Computed values

| Compound | Symmetry | Functional | Electrons per atom (filled shells, Zn 3d) | Band centre from the Fermi level (filled shells, Zn 3d) [eV] |
|---|---|---|---|---|
| Zn₂Ag₉La₃ | Immm | r²SCAN | 10 | -7.52 |